rhombohedral Fe3Co3O8 (R-3m) by SevenNet-0 (machine-learned potential) (remark: without LO-TO splitting) → maximum zone-center phonon frequency (no LO-TO splitting) 592 cm^-1
chalcopyrite AgGaTe2 by DFT-PBE (remark: without LO-TO splitting) → maximum zone-center phonon frequency (no LO-TO splitting) 194 cm^-1
monoclinic Ti2HfO5 (Cm) by MACE-MPA-0 (machine-learned potential) (remark: without LO-TO splitting) → maximum zone-center phonon frequency (no LO-TO splitting) 594 cm^-1
β-Sn3N4 by DFT-PBEsol (remark: without LO-TO splitting) → maximum zone-center phonon frequency (no LO-TO splitting) 761 cm^-1
L10 TiGa (P4/mmm) by DFT-PBEsol (remark: without LO-TO splitting) → maximum zone-center phonon frequency (no LO-TO splitting) 269 cm^-1
InGaSe2, two-dimensional crystal, +1.2% equibiaxial in-plane strain by PET-OMat-S (machine-learned potential) (remark: without LO-TO splitting) → maximum zone-center phonon frequency (no LO-TO splitting) 248 cm^-1
half-Heusler ZrCoBi, +1.5% strain along [110], no Poisson relaxation by DFT (LDA) (remark: without LO-TO splitting) → maximum zone-center phonon frequency (no LO-TO splitting) 227 cm^-1
tetragonal Sr2RuNbO6 (I4/m) by MACE-MPA-0 (machine-learned potential) (remark: without LO-TO splitting) → maximum zone-center phonon frequency (no LO-TO splitting) 683 cm^-1
tetragonal NaZnAs (P4/nmm), (001)-plane biaxial strain: +0.75% by DFT-PBE (remark: without LO-TO splitting) → maximum zone-center phonon frequency (no LO-TO splitting) 215 cm^-1
Al3GaO6 (Cm), +4.5% biaxial strain in the (010) plane, other dimensions held by DFT-PBE (remark: without LO-TO splitting) → maximum zone-center phonon frequency (no LO-TO splitting) 717 cm^-1
cubic Ni2MnIn (Fm-3m) by DFT-PBE (remark: without LO-TO splitting) → maximum zone-center phonon frequency (no LO-TO splitting) 215 cm^-1
tetragonal LaYAl2O6 (I-42m) by MACE-MPA-0 (machine-learned potential) (remark: without LO-TO splitting) → maximum zone-center phonon frequency (no LO-TO splitting) 738 cm^-1
hexagonal TiReSi (P-62m), +3% strain along [0001], no Poisson relaxation by DFT-r2SCAN (remark: without LO-TO splitting) → maximum zone-center phonon frequency (no LO-TO splitting) 465 cm^-1
tetragonal SnGeO4 (I-4m2), uniaxial strain ∥ [001]: -1.2% by PBE+D3(BJ) (remark: without LO-TO splitting) → maximum zone-center phonon frequency (no LO-TO splitting) 750 cm^-1
rhombohedral ZrTaC2 (R-3m) by DFT-r2SCAN (remark: without LO-TO splitting) → maximum zone-center phonon frequency (no LO-TO splitting) 697 cm^-1
α-PbO (P4/nmm) by rev-vdW-DF2 (remark: without LO-TO splitting) → maximum zone-center phonon frequency (no LO-TO splitting) 396 cm^-1